DFT results

With r2SCAN+rVV10, we obtain for monoclinic P21/c ZrO$_2$ with 6.25% cation-site Ag doping and 4.69% of O sites vacant for charge compensation (stress-free, one quasi-random Zr30Ag2O61 cell) an average Born effective charge of Ag of 1.21 e, an average Born effective charge of Zr of 5.26 e and an average Born effective charge of O of -2.63 e.